Calculated properties

## S-decorated O vacancy near the interface of amorphous SiO2 on amorphous InGaZnO4, 0.8 Å into the a-InGaZnO4 from interface 1
HISS results
remark: one site in one model; a lower structure may be missing; not checked against measurements
E_bind of S (isolated-atom reference, positive = stable against loss of the atom), same charge +2 with and without the atom: 2.01 eV
binding energy Eb referenced to an isolated S atom, positive for a bound state, for the Fermi level at the conduction band minimum of amorphous InGaZnO4: 4.41 eV

## S-decorated O vacancy near the interface of amorphous Al2O3 on amorphous InGaZnO4, 5.1 Å into the a-Al2O3 from interface 1
DFT-HSE06 results
remark: one site in one model; not checked against measurements
E_bind of S (isolated-atom reference, positive = stable against loss of the atom), same charge +1 with and without the atom: 3.00 eV
E_bind of S (isolated-atom reference, positive = stable against loss of the atom), same charge 0 with and without the atom: 5.04 eV